crystal & system & theory & remark & result \\
\hline
amorphous Ga-Zn oxide (Ga:Zn = 1:2) & O atom (neighbours Zn at 1.93 Å (which has 4 O), Zn at 1.98 Å (4 O), Zn at 2.05 Å (5 O), Zn at 2.15 Å (4 O); 2.5 Å from the defect) at interstitial H (charge -1; as H on metal; nearest metals Zn at 1.6 Å, Zn at 1.7 Å, Zn at 2.0 Å, Zn at 2.7 Å and Zn at 3.4 Å) & r2SCAN meta-GGA & such values missed their lab check; a learned potential made the glass; usually not the lowest form at this charge & quadrupole coupling C_Q of ¹⁷O -3.07 MHz; field-gradient asymmetry η 0.85 \\
amorphous In-Ga-Zn oxide (In:Ga:Zn = 1:4:1) & O atom (bonded to 2 In and 1 Ga; 3.74 Å from the defect) at an O vacancy (charge +2; the missing O was bonded to 1 In and 2 Ga; nearest metals Ga at 2.1 Å, In at 2.1 Å, Ga at 2.6 Å, Ga at 3.0 Å and In at 3.5 Å) & r2SCAN meta-GGA & such values missed their lab check; a learned potential made the glass & quadrupole coupling C_Q of ¹⁷O 3.44 MHz; field-gradient asymmetry η 0.38 \\
In-Ga-Zn oxide (amorphous, 10:1:1 metal atomic ratio) & O atom (bonded to 3 In and 1 Zn; 2.94 Å from the defect) at an O vacancy with one H 2.1 Å away (charge -1; as H on metal; the missing O was bonded to 3 In and 1 Zn; the metals nearest to the vacant site are In at 1.6 Å, In at 1.8 Å, Zn at 2.4 Å, In at 2.8 Å and In at 3.5 Å) & HSE06 on r2SCAN geometries & such values missed their lab check; a learned potential made the glass; it may ionize in a larger cell; metals trap two of the electrons, and in HSE06 such forms are almost never as stable as charge +1 & quadrupole coupling C_Q of ¹⁷O -3.85 MHz \\
amorphous In-Zn-O with In:Zn = 1:2 & O atom (bonded to 1 In and 3 Zn; 3.40 Å from the defect) at an O vacancy (charge +2; the missing O was bonded to 2 In and 2 Zn; nearest metals Zn at 2.2 Å, Zn at 2.7 Å, In at 2.8 Å, In at 3.0 Å and Zn at 3.1 Å) & LAK on r2SCAN geometries & such values missed their lab check; a learned potential made the glass & quadrupole coupling C_Q of ¹⁷O -2.82 MHz \\
In-Ga-Zn oxide (amorphous, 4:1:1 metal atomic ratio) & O atom (bonded to 4 In; 3.21 Å from the defect) at an O vacancy with one H 2.5 Å away (charge -1; as H on metal; the missing O was bonded to 4 In; the metals nearest to the vacant site are In at 1.9 Å, In at 2.0 Å, In at 2.0 Å, In at 2.4 Å and In at 3.7 Å) & r2SCAN meta-GGA & such values missed their lab check; a learned potential made the glass; the structure isn't a minimum in HSE06; it may ionize in a larger cell; metals trap two of the electrons, and in HSE06 such forms are almost never as stable as charge +1; includes a lasting rearrangement of the glass & quadrupole coupling C_Q of ¹⁷O -2.37 MHz; field-gradient asymmetry η 0.76 \\
a-Ga2O3 & O atom (bonded to 2 Ga; 2.00 Å from the defect) at interstitial H (charge -1; as a hydroxyl; nearest metals Ga at 2.4 Å, Ga at 2.6 Å, Ga at 3.0 Å, Ga at 3.4 Å and Ga at 3.4 Å) & HSE06 on r2SCAN geometries & such values missed their lab check; a learned potential made the glass; metals trap two of the electrons; includes a lasting rearrangement of the glass & quadrupole coupling C_Q of ¹⁷O 4.99 MHz \\
In-Ga-Zn oxide (amorphous, 2:1:2 metal atomic ratio) & O atom (bonded to 2 Ga and 2 Zn at 1.91 to 2.25 Å), pristine, quenched model 6 & HSE06 on r2SCAN geometries & such values missed their lab check; a learned potential made the glass; the sign means little, as η is near 1 & quadrupole coupling C_Q of ¹⁷O 3.24 MHz \\
amorphous Ga-Zn-O with Ga:Zn = 5:1 & O atom (bonded to 3 Ga; 2.99 Å from the defect) at interstitial H (charge -1; as a hydroxyl; nearest metals Ga at 2.4 Å, Ga at 2.6 Å, Zn at 2.6 Å, Ga at 2.7 Å and Zn at 2.9 Å) & r2SCAN meta-GGA & such values missed their lab check; a learned potential made the glass; metals trap two of the electrons; includes a lasting rearrangement of the glass & quadrupole coupling C_Q of ¹⁷O 6.05 MHz; field-gradient asymmetry η 0.10 \\
amorphous In-Zn oxide (In:Zn = 2:1) & O atom (bonded to 4 In at 2.09 to 2.27 Å), defect-free, quenched sample 8 & r2SCAN meta-GGA & such values missed their lab check; a learned potential made the glass & quadrupole coupling C_Q of ¹⁷O -1.67 MHz; field-gradient asymmetry η 0.47 \\
a-In2O3 & O atom (bonded to 3 In; 2.69 Å from the defect) at an O vacancy with one H 2.6 Å away (charge -1; as H on metal; the missing O was bonded to 4 In; the metals nearest to the vacant site are In at 1.8 Å, In at 2.1 Å, In at 2.3 Å, In at 3.0 Å and In at 3.9 Å) & LAK on r2SCAN geometries & such values missed their lab check; a learned potential made the glass; it may ionize in a larger cell; metals trap two of the electrons, and in HSE06 such forms are almost never as stable as charge +1 & quadrupole coupling C_Q of ¹⁷O 3.45 MHz \\
In-Ga-Zn oxide (amorphous, 2:3:1 metal atomic ratio) & O atom (bonded to 2 In and 1 Ga; 2.67 Å from the defect) at an O vacancy (charge +2; the missing O was bonded to 4 In; nearest metals In at 2.2 Å, In at 2.4 Å, In at 2.6 Å, Ga at 2.7 Å and In at 2.8 Å) & r2SCAN meta-GGA & such values missed their lab check; a learned potential made the glass & quadrupole coupling C_Q of ¹⁷O 5.56 MHz; field-gradient asymmetry η 0.53 \\
In-Ga-Zn oxide (amorphous, 5:1:3 metal atomic ratio) & O atom (bonded to 4 In; 3.09 Å from the defect) at an O vacancy holding two H (charge +2; as one H on metal and a hydroxyl; the missing O was bonded to 2 In and 2 Zn; nearest metals In at 1.9 Å, Zn at 2.1 Å, Zn at 2.2 Å, In at 2.6 Å and Zn at 3.7 Å) & LAK on r2SCAN geometries & such values missed their lab check; a learned potential made the glass & quadrupole coupling C_Q of ¹⁷O 1.97 MHz \\
amorphous In-Ga-O with In:Ga = 2:1 & O atom (bonded to 1 In and 2 Ga at 1.88 to 2.12 Å), pristine, quenched model 7 & HSE06 on r2SCAN geometries & such values missed their lab check; a learned potential made the glass & quadrupole coupling C_Q of ¹⁷O 3.96 MHz \\
amorphous Ga-Zn-O with Ga:Zn = 2:1 & O atom (bonded to 3 Ga; 3.11 Å from the defect) at an O vacancy (charge +2; the missing O was bonded to 2 Ga and 1 Zn; nearest metals Zn at 1.9 Å, Ga at 1.9 Å, Ga at 3.0 Å, Zn at 3.3 Å and Ga at 3.5 Å) & HSE06 on r2SCAN geometries & such values missed their lab check; a learned potential made the glass & quadrupole coupling C_Q of ¹⁷O 4.82 MHz \\
low-density amorphous InGaZnO4 (5.53 g/cm³) & O atom (bonded to 1 In, 1 Ga and 2 Zn; 3.72 Å from the defect) at an O vacancy holding one H (charge -1; as H on metal; the missing O was bonded to 1 Ga and 2 Zn; nearest metals Zn at 1.2 Å, Zn at 1.8 Å, Ga at 1.9 Å, Zn at 3.3 Å and Ga at 3.8 Å) & HSE06 on r2SCAN geometries & such values missed their lab check; a learned potential made the glass; it may ionize in a larger cell; metals trap two of the electrons, and in HSE06 such forms are almost never as stable as charge +1 & quadrupole coupling C_Q of ¹⁷O -3.12 MHz \\
amorphous In-Zn oxide (In:Zn = 5:1) & O atom (bonded to 1 In and 2 Zn; 2.88 Å from the defect) at interstitial H (charge -1; as H on metal; nearest metals Zn at 1.7 Å, In at 2.2 Å, In at 2.4 Å, Zn at 3.1 Å and In at 3.1 Å) & HSE06 on r2SCAN geometries & such values missed their lab check; a learned potential made the glass; usually not the lowest form at this charge; includes a lasting rearrangement of the glass & quadrupole coupling C_Q of ¹⁷O 5.24 MHz \\
amorphous In-Ga-O with In:Ga = 3:1 & O atom (bonded to 3 In; 3.36 Å from the defect) at an O vacancy with one H 2.3 Å away (charge -1; as H on metal; the missing O was bonded to 4 In; the metals nearest to the vacant site are Ga at 1.6 Å, In at 2.2 Å, In at 2.3 Å, In at 2.6 Å and In at 3.7 Å) & r2SCAN meta-GGA & such values missed their lab check; a learned potential made the glass; it may ionize in a larger cell; metals trap two of the electrons, and in HSE06 such forms are almost never as stable as charge +1 & quadrupole coupling C_Q of ¹⁷O 3.91 MHz; field-gradient asymmetry η 0.57 \\
amorphous Ga-Zn-O with Ga:Zn = 1:5 & O atom (bonded to 1 Ga and 2 Zn at 1.82 to 1.95 Å), pristine, quenched model 5 & HSE06 on r2SCAN geometries & such values missed their lab check; a learned potential made the glass & quadrupole coupling C_Q of ¹⁷O 4.44 MHz \\
amorphous In-Ga-O with In:Ga = 1:2 & O atom (bonded to 2 In and 2 Ga; 3.47 Å from the defect) at interstitial H (charge +1; as a hydroxyl; nearest metals Ga at 2.5 Å, Ga at 2.6 Å, Ga at 2.8 Å, Ga at 2.9 Å and In at 3.1 Å) & HSE06 on r2SCAN geometries & such values missed their lab check; a learned potential made the glass; includes a lasting rearrangement of the glass & quadrupole coupling C_Q of ¹⁷O 3.14 MHz \\
In-Ga-Zn oxide (amorphous, 1:1:2 metal atomic ratio) & O atom (bonded to 2 In and 2 Zn; 3.31 Å from the defect) at an O vacancy (charge +2; the missing O was bonded to 1 Ga and 3 Zn; nearest metals Zn at 1.7 Å, Zn at 2.4 Å, Ga at 2.4 Å, Zn at 3.0 Å and Ga at 3.3 Å) & HSE06 on r2SCAN geometries & such values missed their lab check; a learned potential made the glass; includes a lasting rearrangement of the glass; the sign means little, as η is near 1 & quadrupole coupling C_Q of ¹⁷O 1.27 MHz \\
amorphous In-Ga-O with In:Ga = 1:5 & O atom (neighbours Ga at 1.89 Å (which has 4 O), Ga at 1.90 Å (4 O), Ga at 2.02 Å (4 O); 1.98 Å from the defect) at an O vacancy (charge 0; the missing O was bonded to 3 Ga; nearest metals Ga at 1.5 Å, Ga at 1.7 Å, Ga at 1.9 Å, Ga at 3.6 Å and Ga at 3.6 Å) & r2SCAN meta-GGA & such values missed their lab check; a learned potential made the glass & quadrupole coupling C_Q of ¹⁷O 4.63 MHz; field-gradient asymmetry η 0.63 \\
In-Ga-Zn oxide (amorphous, 5:1:6 metal atomic ratio) & O atom (bonded to 2 In and 2 Zn; 3.02 Å from the defect) at interstitial H (charge -1; as H on metal; nearest metals Zn at 1.7 Å, In at 1.9 Å, Zn at 2.2 Å, Zn at 3.3 Å and Zn at 3.3 Å) & LAK on r2SCAN geometries & such values missed their lab check; a learned potential made the glass; usually not the lowest form at this charge & quadrupole coupling C_Q of ¹⁷O -1.56 MHz \\
amorphous In-Zn oxide (In:Zn = 1:3) & O atom (bonded to 2 In and 2 Zn; 3.93 Å from the defect) at an O vacancy holding one H (charge -1; as H on metal; the missing O was bonded to 3 In and 1 Zn; nearest metals In at 1.6 Å, In at 2.0 Å, Zn at 2.3 Å, In at 2.7 Å and In at 3.6 Å) & r2SCAN meta-GGA & such values missed their lab check; a learned potential made the glass; it may ionize in a larger cell; metals trap two of the electrons, and in HSE06 such forms are almost never as stable as charge +1 & quadrupole coupling C_Q of ¹⁷O 2.89 MHz; field-gradient asymmetry η 0.74 \\
amorphous In-Zn-O with In:Zn = 1:5 & O atom (bonded to 1 In and 4 Zn; to 4 Zn without the defect; 3.81 Å from the defect) at an O vacancy holding one H (charge -1; as H on metal; the missing O was bonded to 2 In and 2 Zn; nearest metals Zn at 1.8 Å, In at 2.3 Å, In at 2.4 Å, Zn at 2.7 Å and Zn at 3.6 Å) & HSE06 on r2SCAN geometries & such values missed their lab check; a learned potential made the glass; it may ionize in a larger cell; metals trap two of the electrons, and in HSE06 such forms are almost never as stable as charge +1 & quadrupole coupling C_Q of ¹⁷O 2.92 MHz \\
In-Ga-Zn oxide (amorphous, 3:1:1 metal atomic ratio) & O atom (bonded to 3 In and 1 Ga; 2.74 Å from the defect) at interstitial H (charge -1; as a hydroxyl; nearest metals In at 2.4 Å, In at 2.7 Å, In at 2.7 Å, In at 3.0 Å and Ga at 3.2 Å) & r2SCAN meta-GGA & such values missed their lab check; a learned potential made the glass; the structure isn't a minimum in HSE06; it may ionize in a larger cell; metals trap two of the electrons, and in HSE06 such forms are almost never as stable as charge +1 & quadrupole coupling C_Q of ¹⁷O -2.16 MHz; field-gradient asymmetry η 0.61 \\
amorphous Ga-Zn oxide (Ga:Zn = 1:1) & O atom (neighbours Ga at 1.87 Å (which has 3 O), Zn at 1.91 Å (4 O), Zn at 1.96 Å (4 O); 2.74 Å from the defect) at an O vacancy holding one H (charge -1; as H on metal; the missing O was bonded to 2 Ga and 1 Zn; nearest metals Zn at 1.7 Å, Ga at 1.7 Å, Ga at 2.1 Å, Zn at 3.4 Å and Ga at 3.5 Å) & LAK on r2SCAN geometries & such values missed their lab check; a learned potential made the glass; metals trap two of the electrons & quadrupole coupling C_Q of ¹⁷O 4.60 MHz; field-gradient asymmetry η 0.38 \\
amorphous In-Ga-O with In:Ga = 1:1 & O atom (bonded to 2 In and 1 Ga; 3.65 Å from the defect) at an O vacancy holding two H (charge +2; as one H on metal and a hydroxyl; the missing O was bonded to 2 In and 1 Ga; nearest metals Ga at 1.8 Å, In at 2.3 Å, In at 2.9 Å, In at 3.7 Å and Ga at 3.7 Å) & HSE06 on r2SCAN geometries & such values missed their lab check; a learned potential made the glass & quadrupole coupling C_Q of ¹⁷O 5.28 MHz \\
In-Ga-Zn oxide (amorphous, 1:2:1 metal atomic ratio) & O atom (neighbours Ga at 1.86 Å (which has 4 O), Ga at 1.88 Å (4 O), Zn at 1.90 Å (3 O); 2.85 Å from the defect) at an O vacancy (charge +2; the missing O was bonded to 1 In, 1 Ga and 2 Zn; nearest metals Ga at 2.5 Å, In at 2.6 Å, Zn at 2.6 Å, Zn at 3.4 Å and Ga at 3.5 Å) & r2SCAN meta-GGA & such values missed their lab check; a learned potential made the glass & quadrupole coupling C_Q of ¹⁷O 6.62 MHz; field-gradient asymmetry η 0.28 \\
In-Ga-Zn oxide (amorphous, 1:1:4 metal atomic ratio) & O atom (bonded to 1 In, 1 Ga and 2 Zn; 3.22 Å from the defect) at interstitial H (charge -1; as a hydroxyl; nearest metals Zn at 2.5 Å, In at 2.6 Å, Zn at 2.9 Å, In at 2.9 Å and Zn at 3.4 Å) & r2SCAN meta-GGA & such values missed their lab check; a learned potential made the glass; metals trap two of the electrons, and in HSE06 such forms are almost never as stable as charge +1; includes a lasting rearrangement of the glass; the sign means little, as η is near 1 & quadrupole coupling C_Q of ¹⁷O -1.89 MHz; field-gradient asymmetry η 0.90 \\